First-principles data

Ba6BiAsN2 [P-6m2], element: Ba
functional: PET-OMAD, harmonic (on a structure that the potential relaxed and DFT didn't)
frequency of the softest zone-centre optic mode with a machine-learning interatomic potential (negative when imaginary): -29 1/cm
highest Γ-point phonon frequency without LO-TO splitting (machine-learning potential): 450 1/cm
minimum phonon frequency over cell-doubling q-points with a machine-learned interatomic potential (negative values denote imaginary frequencies): -28 1/cm
most negative phonon frequency (MLIP, 0 if no imaginary modes): -29 1/cm
upper limit of the phonon spectrum predicted by an ML potential: 450 1/cm

Al2O6Te [#136], element: Te
functional: a learned potential, harmonic, on a structure that the potential relaxed and DFT didn't
frequency of the softest zone-centre optic mode with a machine-learning interatomic potential (negative when imaginary): 157 1/cm
highest Γ-point phonon frequency without LO-TO splitting (machine-learning potential): 863 1/cm
minimum phonon frequency over cell-doubling q-points with a machine-learned interatomic potential (negative values denote imaginary frequencies): 99 1/cm
most negative phonon frequency (MLIP, 0 if no imaginary modes): 0 1/cm
upper limit of the phonon spectrum predicted by an ML potential: 927 1/cm
average vibrational frequency calculated with a machine-learned force field: 491 1/cm

BaBiHK2 [#123], element: Ba
functional: PET-MAD, harmonic (on a structure that the potential relaxed and DFT didn't)
frequency of the softest zone-centre optic mode with a machine-learning interatomic potential (negative when imaginary): 53 1/cm
highest Γ-point phonon frequency without LO-TO splitting (machine-learning potential): 753 1/cm
minimum phonon frequency over cell-doubling q-points with a machine-learned interatomic potential (negative values denote imaginary frequencies): -24 1/cm
most negative phonon frequency (MLIP, 0 if no imaginary modes): -24 1/cm
upper limit of the phonon spectrum predicted by an ML potential: 833 1/cm

Ni2Pt2RhY [#65], element: Y
functional: a learned potential, harmonic, on a structure that the potential relaxed and DFT didn't
frequency of the softest zone-centre optic mode with a machine-learning interatomic potential (negative when imaginary): 25 1/cm
highest Γ-point phonon frequency without LO-TO splitting (machine-learning potential): 313 1/cm
minimum phonon frequency over cell-doubling q-points with a machine-learned interatomic potential (negative values denote imaginary frequencies): -28 1/cm
most negative phonon frequency (MLIP, 0 if no imaginary modes): -28 1/cm
upper limit of the phonon spectrum predicted by an ML potential: 335 1/cm

RhZr2 [#180]
functional: a learned potential, harmonic, on a structure that the potential relaxed and DFT didn't
frequency of the softest zone-centre optic mode with a machine-learning interatomic potential (negative when imaginary): 32 1/cm
highest Γ-point phonon frequency without LO-TO splitting (machine-learning potential): 231 1/cm
minimum phonon frequency over cell-doubling q-points with a machine-learned interatomic potential (negative values denote imaginary frequencies): 14 1/cm
most negative phonon frequency (MLIP, 0 if no imaginary modes): 0 1/cm
upper limit of the phonon spectrum predicted by an ML potential: 232 1/cm
average vibrational frequency calculated with a machine-learned force field: 125 1/cm

H3IrSc [#164], element: H
functional: PET-OMat, harmonic (on a structure that the potential relaxed and DFT didn't)
frequency of the softest zone-centre optic mode with a machine-learning interatomic potential (negative when imaginary): 103 1/cm
highest Γ-point phonon frequency without LO-TO splitting (machine-learning potential): 1898 1/cm
minimum phonon frequency over cell-doubling q-points with a machine-learned interatomic potential (negative values denote imaginary frequencies): 64 1/cm
most negative phonon frequency (MLIP, 0 if no imaginary modes): 0 1/cm
upper limit of the phonon spectrum predicted by an ML potential: 1898 1/cm
average vibrational frequency calculated with a machine-learned force field: 702 1/cm

KNaAl2B2O7 [Pm]
functional: a learned potential, harmonic, on a structure that the potential relaxed and DFT didn't
frequency of the softest zone-centre optic mode with a machine-learning interatomic potential (negative when imaginary): 37 1/cm
highest Γ-point phonon frequency without LO-TO splitting (machine-learning potential): 1313 1/cm
minimum phonon frequency over cell-doubling q-points with a machine-learned interatomic potential (negative values denote imaginary frequencies): -17 1/cm
upper limit of the phonon spectrum predicted by an ML potential: 1439 1/cm

Hg2LaNi [#63]
functional: a learned potential, harmonic, on a structure that the potential relaxed and DFT didn't
frequency of the softest zone-centre optic mode with a machine-learning interatomic potential (negative when imaginary): 62 1/cm
highest Γ-point phonon frequency without LO-TO splitting (machine-learning potential): 165 1/cm
minimum phonon frequency over cell-doubling q-points with a machine-learned interatomic potential (negative values denote imaginary frequencies): 38 1/cm
most negative phonon frequency (MLIP, 0 if no imaginary modes): 0 1/cm
upper limit of the phonon spectrum predicted by an ML potential: 168 1/cm
average vibrational frequency calculated with a machine-learned force field: 100 1/cm

AuCsK2Te2 [#63], element: Cs
functional: a learned potential, harmonic, on a structure that the potential relaxed and DFT didn't
frequency of the softest zone-centre optic mode with a machine-learning interatomic potential (negative when imaginary): -4 1/cm
highest Γ-point phonon frequency without LO-TO splitting (machine-learning potential): 203 1/cm
minimum phonon frequency over cell-doubling q-points with a machine-learned interatomic potential (negative values denote imaginary frequencies): -11 1/cm
most negative phonon frequency (MLIP, 0 if no imaginary modes): -11 1/cm
upper limit of the phonon spectrum predicted by an ML potential: 207 1/cm

Ge19Rh30Sc6 [#174], element: Sc
functional: a learned potential, harmonic, on a structure that the potential relaxed and DFT didn't
frequency of the softest zone-centre optic mode with a machine-learning interatomic potential (negative when imaginary): 53 1/cm
highest Γ-point phonon frequency without LO-TO splitting (machine-learning potential): 312 1/cm
minimum phonon frequency over cell-doubling q-points with a machine-learned interatomic potential (negative values denote imaginary frequencies): 30 1/cm
most negative phonon frequency (MLIP, 0 if no imaginary modes): 0 1/cm
upper limit of the phonon spectrum predicted by an ML potential: 314 1/cm
average vibrational frequency calculated with a machine-learned force field: 179 1/cm

Ca2H3O6Sb [#185]
functional: a learned potential, harmonic, on a structure that the potential relaxed and DFT didn't
frequency of the softest zone-centre optic mode with a machine-learning interatomic potential (negative when imaginary): 36 1/cm
highest Γ-point phonon frequency without LO-TO splitting (machine-learning potential): 3130 1/cm
minimum phonon frequency over cell-doubling q-points with a machine-learned interatomic potential (negative values denote imaginary frequencies): 26 1/cm
most negative phonon frequency (MLIP, 0 if no imaginary modes): 0 1/cm
upper limit of the phonon spectrum predicted by an ML potential: 3138 1/cm
average vibrational frequency calculated with a machine-learned force field: 690 1/cm

PdScZn [#189]
functional: a learned potential, harmonic, on a structure that the potential relaxed and DFT didn't
frequency of the softest zone-centre optic mode with a machine-learning interatomic potential (negative when imaginary): 79 1/cm
highest Γ-point phonon frequency without LO-TO splitting (machine-learning potential): 220 1/cm
minimum phonon frequency over cell-doubling q-points with a machine-learned interatomic potential (negative values denote imaginary frequencies): 29 1/cm
most negative phonon frequency (MLIP, 0 if no imaginary modes): 0 1/cm
upper limit of the phonon spectrum predicted by an ML potential: 236 1/cm
average vibrational frequency calculated with a machine-learned force field: 145 1/cm